First-principles data

Within PBEsol (partly with r2SCAN force constants) + T-matrix and Boltzmann transport, a Cl substitutional on C (Cl_C) in 4H-SiC (4H structure, h site of the C sublattice, defect charge -1, 1 × 10^20 defects per cm³, scattering by free carriers omitted, mean over directions) (remark: the same calculation in r2SCAN missed its lab check on dopants that give free carriers; the defect's scattering is probably a little low; from a small supercell, whose images affect the defect strongly) is found to have a lattice thermal conductivity reduction at room temperature of 56 % and a 300 K thermal resistivity rise due to defects of 3.0 m K/kW.